Ca2NiZn7 (space group P-4m2), neutral Zn vacancy (site 1 of 5), 30-atom cell
functional: r²SCAN
electronic DOS in a window of about ±0.4 eV centered on the Fermi energy: 0.426 states/eV per atom

Ca2Rh2In7Sn (space group Cm), far pair
functional: MS-B86bl
electronic DOS in a window of about ±0.4 eV centered on the Fermi energy: 0.270 states/eV per atom